Computed values

With r2SCAN+rVV10, we obtain for the reaction Al(dmae)* + 2 F* → AlF2(dmae)(g) (dmae = 2-dimethylaminoethoxide) at the added Al atom (originally bonded to 5 F) on AlF3/α-AlF3(01-12) with one AlF3 unit added (periodic surface cell, 1.92 nm² in area) (remark: not checked against measurements) an etch product desorption energy of 3.69 eV. With ωB97M-V//r2SCAN+rVV10, we obtain for the reaction AlCl3(PMe3)* + 3 H* (on O) → Al vacancy holding 3 H + AlCl3(PMe3)(g) at a top Al atom (originally bonded to 3 O) on clean amorphous Al2O3 surface (periodic surface cell, 1.11 nm² in area) (remark: not checked against measurements; a state may be metastable; one patch of a glass that a learned potential made) an etch product desorption energy of 2.72 eV. Calculations on the reaction Hf(acac)4* → Hf vacancy + Hf(acac)4(g) at a top Hf atom (originally bonded to 6 F) on (-111) HfF4 surface (periodic surface cell, 1.78 nm² in area) with r2SCAN+rVV10 (remark: not checked against measurements; a state may be metastable; crowded by its periodic images) yield an etch product desorption energy of 3.48 eV. Calculations on the reaction HfH3* + F* → Hf vacancy + HfH3F(g) at a top Hf atom (originally bonded to 6 F; already out on the surface, 6.3 Å from its lattice site) on fluorine-terminated m-HfO2(-111) with a F surface density of 18.3 nm⁻² (rebuilt surface structure, A_cell = 1.31 nm²) with ωB97M-V//r2SCAN+rVV10 (remark: not checked against measurements; includes a rearrangement of the surface; the surface has many rebuilt forms, and lower ones may exist; the surface is metastable, as it has a lower form) yield an etch product desorption energy of 3.20 eV. With r2SCAN+rVV10, we obtain for the reaction Hf(PMe3)2* + 4 F* → Hf vacancy + HfF4(PMe3)2(g) at a top Hf atom (originally bonded to 6 F) on amorphous HfOF2 (a-HfOF2) (periodic surface cell, 1.39 nm² in area) (remark: not checked against measurements; a state may be metastable; one site of one small amorphous model) an etch product desorption energy of 3.69 eV. With HSE06-D3(BJ)//r2SCAN+rVV10, we obtain for the reaction Ga(PEt3)* + 3 F* → Ga vacancy + GaF3(PEt3)(g) at a top Ga atom (originally bonded to 5 F) on GaF3(01-12) at its fivefold site (periodic surface cell, 2.01 nm² in area) (remark: not checked against measurements; a state may be metastable) an etch product desorption energy of 4.74 eV. With HSE06-D3(BJ)//r2SCAN+rVV10, we obtain for the reaction Zr(NMe2)4* → Zr vacancy + Zr(NMe2)4(g) at a top Zr atom (originally bonded to 6 F) on amorphous ZrF4 (1.39 nm² cell) (remark: not checked against measurements; a state may be metastable; one site of one small amorphous model) an etch product desorption energy of 2.44 eV.